Calculated properties

With rev-vdW-DF2//r²SCAN+rVV10, we obtain for the reaction O-H* + SiH3(NiPr2) → O-SiH3* + HNiPr2 (SiH3(NiPr2) = (diisopropylamino)silane) on a-SiO2 (4.1 OH/nm²) (1.45 nm² surface unit cell) (remark: r2SCAN+rVV10 missed its lab check on barriers; one patch of a glass that a learned potential made; the reference surface relaxed to a lower form; the slab has a lower form) an activation energy Ea referenced to the adsorbed state of 0.26 eV and a transition-state energy referenced to the reactants at infinite separation of -0.79 eV.
With r²SCAN+rVV10, we obtain for the reaction B2H6 → B2H5* + H* on buckled-dimer p(2×2) phase of the clean (100) face of silicon (1.18 nm² surface unit cell) (remark: this method missed its lab check on barriers; a lower path may exist; other bonds change too) an activation energy Ea referenced to the adsorbed state of 0.04 eV, a transition-state energy referenced to the reactants at infinite separation of -0.38 eV and a max ΔE‡ from a minimum on the path of 0.54 eV.
With r²SCAN+rVV10, we obtain for the etch step (*N)2SiF2 + HF(g) + MeOH(g) → (*N)SiF3 + *NH + CH3OH(g) (HF breaking the Si-N back bond, with MeOH as the proton's relay; once the site has reacted with 1 HF; the site also has a dative bond to *NH2) on β-Si3N4(0001) with a mixed termination of 6.0 NH2 nm⁻² and 6.0 NH nm⁻² (1.50 nm² supercell) (remark: this method missed its lab check on barriers; a lower adsorbed state, with the proton already passed, may exist; a lower path may exist) a forward barrier from the adsorbed state of 1.09 eV.
With ωB97M-V//r²SCAN+rVV10, we obtain for the reaction O-H* + Ru(EtCp)2 → O-Ru(EtCp)* + EtCpH (Ru(EtCp)2 = bis(ethylcyclopentadienyl)ruthenium) at a full inhibitor layer of acetylacetone (enol) (bound by Hacac + OH* → C5H7O2* + H2O; 3.3 per nm²) on a-HfO2 (6.7 OH/nm²) (1.19 nm² surface unit cell) (remark: not checked against measurements; a higher saddle may lie on the way; a surface atom is drawn up, over an unknown barrier; an unconfirmed saddle; crowded by its periodic images; one patch of a glass that a learned potential made) an activation energy Ea referenced to the adsorbed state of 5.05 eV.
Calculations on the reaction CH3S* + H* → MeSH at a full inhibitor layer of methanethiol (bound by MeSH + OH* → CH3S* + H2O; 4.5 per nm²) on a-Al2O3 (7.2 OH/nm²) (1.11 nm² surface unit cell) with r²SCAN+rVV10 (remark: this method missed its lab check on layers' densities and losses; an unconfirmed saddle; one patch of a glass that a learned potential made; the slab has a lower form) yield a reaction barrier of 0.96 eV.
With r²SCAN+rVV10, we obtain for the etch step (*Ge)2(*GeH)GeF + HF(g) + NH3(g) → (*Ge)(*GeH)GeF2 + *GeH + NH3(g) (HF breaking the Ge-Ge back bond, with NH3 as the proton's relay) on hydrogen-passivated Ge(100)-2×1 surface with one hydrogen atom on each dimer atom (1.28 nm² supercell) (remark: this method missed its lab check on barriers; a higher saddle may lie on the way; the saddle covers only a later part of the step) a forward barrier from the adsorbed state of 1.48 eV and a ΔE‡ measured from the separated reactants of 0.22 eV.
With RPBE//r²SCAN+rVV10, we obtain for the etch step CH3F(g) → CH3 (on 1 O) + F (on 2 Sr) (CH3F breaking its C-F bond) on clean SrO-terminated (001) surface of tetragonal SrTiO3 (surface unit cell of 1.21 nm²) (remark: not checked against measurements) an activation energy Ea, referenced to the adsorbed state of 1.87 eV, an energy of the TS referenced to the separated reactants of 1.85 eV and a reverse barrier of 3.19 eV.
With rev-vdW-DF2//r²SCAN+rVV10, we obtain for the reaction [CH2O3S]H* + RuO4 → [CH2O3S]ORuO2(OH)* at a full inhibitor layer of methanesulfonic acid (bound by MeSO3H → CH3SO3* + ½ H2; 5.7 per nm²) on bare Ru(0001) (1.57 nm² cell) (remark: not checked against measurements; the adsorbed precursor is ionized, so this holds only at about one per cell) an activation energy Ea referenced to the adsorbed state of 1.45 eV.
Calculations on the reaction Cl* + H* → HCl(g) (recombinative desorption; both atoms leave one Ge atom) with both atoms from the first of two neighbouring top atoms that aren't dimerised (GeH-Cl and GeH-H) on otherwise H-covered Si(001)-2×1, with its top two layers of Ge (surface cell area 2.36 nm²) with ωB97M-V//r²SCAN+rVV10 with a CCSD(T) cluster correction (remark: r2SCAN+rVV10 missed its lab check on barriers) yield an activation energy Ea of 2.11 eV and an Eb,rev referenced to the adsorbed products of 0.75 eV.
With r²SCAN+rVV10, we obtain for the ligand transfer O* + Hacac → O-H* + acac*, which hands acac to a top Ga atom (originally bonded to 3 O) on bare β-Ga2O3(010) (1.37 nm² cell) (remark: not checked against measurements; no saddle was found; the barrier from the intact adsorbed state is unknown; the surface is metastable, as it has a lower form) a barrier height measured from the initial state of the reaction path of 0.00 eV.
Calculations on the reaction Mo(C6H6)2 → C12H11Mo* + H* (by C-H scission, on the surface's metal atoms) at a full inhibitor layer of bis(dimethylamino)dimethylsilane (bound by SiMe2(NMe2)2 → SiC4H12N* + C2H6N*; 1.1 per nm²) on clean TiN(100) (1.78 nm² surface unit cell) with optB88-vdW//r²SCAN+rVV10 (remark: not checked against measurements; from a constrained structure, not a true saddle; its electronic state is in doubt) yield an activation energy Ea referenced to the adsorbed state of 2.03 eV.
With rev-vdW-DF2//r²SCAN+rVV10, we obtain for the reaction Ru(EtCp)2 → C14H17Ru* + H* (by C-H scission; Ru(EtCp)2 = bis(ethylcyclopentadienyl)ruthenium) at a full inhibitor layer of CF3COOH (bound by CF3COOH → C2O2F3* + ½ H2; 6.1 per nm²), less one molecule per cell, on pristine Cu(111) (1.48 nm² surface unit cell) (remark: not checked against measurements; the adsorbed precursor is ionized, so this holds only at about one per cell) an activation energy Ea referenced to the adsorbed state of 1.68 eV.
Calculations on the reaction B-O + H2O → B-OH + H-O of one molecule with one B-O bond in borosilicate glass with four B to 15 Si (modelled as Si30B8O72) (at one 1.37 Å bond picked as typical, with the attacked B bonded to 3 O, and the leaving O to 1 B and 1 Si at an angle of 130° to the bond) with rev-vdW-DF2 on r²SCAN+rVV10 geometries (remark: barely checked against measurements; the glass is a bond-switching model; other bonds change too; probably about 0.2 eV too low, to judge by coupled cluster on molecules) yield a barrier height from the molecule's lowest-energy configuration adjacent to the bond of 1.36 eV.
Calculations on the reaction Br* + H* → HBr(g) (recombinative desorption) at two neighbouring atoms of a step's edge (C-Br and C-H) on 4H-SiC(0001) with single-bilayer steps and hydrogen passivation everywhere but the reaction site (surface cell area 2.62 nm²) with rev-vdW-DF2//r²SCAN+rVV10 (remark: r2SCAN+rVV10 missed its lab check on barriers; a spin crossing wasn't calculated; no saddle was found) yield an activation energy Ea of 3.24 eV.
With rev-vdW-DF2//r²SCAN+rVV10, we obtain for the reaction SiMe3(NMe2) → C5H14NSi* + H* (by C-H scission; SiMe3(NMe2) = (dimethylamino)trimethylsilane) on non-crystalline RuO2 skin on Ru(0001) carrying 3.8 OH groups per nm² (native oxide of ruthenium, modelled) (1.57 nm² surface unit cell) (remark: r2SCAN+rVV10 missed its lab check on barriers; includes a change of the surface's moments; includes a rearrangement of the surface; its electronic state is in doubt; one patch of a glass that a learned potential made) an activation energy Ea referenced to the adsorbed state of 1.15 eV.